Simulation summary

According to PBEsol, nickel monogermanide (space group Pnma) (lattice fixed to that of PtGe) has an electronic DOS in a window of about ±0.4 eV centered on the Fermi energy of 0.461 states/eV per atom.
According to LDA, TaNbCo4 (space group R-3m) has an electronic DOS in a window of about ±0.4 eV centered on the Fermi energy of 1.464 states/eV per atom and a largest on-site spin moment of 0.000 μ_B.
At the AM05 level, Ru2Co2NiSi10 (space group Cm) (under biaxial strain of +3% in the (001) plane) shows an electronic DOS in a window of about ±0.4 eV centered on the Fermi energy of 0.374 states/eV per atom.
According to PBEsol, MgCo6Si4Ge2 (space group P3m1) (under biaxial strain of +1% in the (0001) plane) has an electronic DOS in a window of about ±0.4 eV centered on the Fermi energy of 0.505 states/eV per atom, a strain-induced change in total energy of 2.919 meV atom⁻¹ and an avg. in-plane stress (+ = tension) of 3.980 GPa.
At the LDA level, Ta3NbO8 (space group P2/m) shows an electronic DOS in a window of about ±0.4 eV centered on the Fermi energy of 0.403 states/eV per atom.
According to LDA, CrTiCN (space group Cm) (+1.5% biaxial strain in the (001) plane) has an electronic DOS in a window of about ±0.4 eV centered on the Fermi energy of 0.492 states/eV per atom and a largest on-site spin moment of 1.368 μ_B.
At the PBE level, Sc3B5As8 (space group Pm) shows an electronic DOS in a window of about ±0.4 eV centered on the Fermi energy of 0.276 states/eV per atom.
According to PBEsol, V4AlSe8 (space group F-43m) has an electronic DOS in a window of about ±0.4 eV centered on the Fermi energy of 0.408 states/eV per atom and a largest on-site spin moment of 1.207 μ_B.
At the LDA level, ZnBi (space group Pbca) (under biaxial strain of +4.5% in the (001) plane) shows an electronic DOS in a window of about ±0.4 eV centered on the Fermi energy of 0.166 states/eV per atom, a strain-induced change in total energy of 25.89 meV atom⁻¹ and an avg. in-plane stress (+ = tension) of 3.281 GPa.
At the PBE level, TaIr3O8 (space group Cmmm) shows an electronic DOS in a window of about ±0.4 eV centered on the Fermi energy of 0.347 states/eV per atom.
According to LAK, Ti8Al4CN3 (space group P-3m1) (+2% biaxial strain in the (0001) plane) has an electronic DOS in a window of about ±0.4 eV centered on the Fermi energy of 0.422 states/eV per atom.
At the LDA level, NbW2ReS8 (space group Pmm2) (-2.4% (010) biaxial strain, out-of-plane dimension fixed) shows an electronic DOS in a window of about ±0.4 eV centered on the Fermi energy of 0.370 states/eV per atom.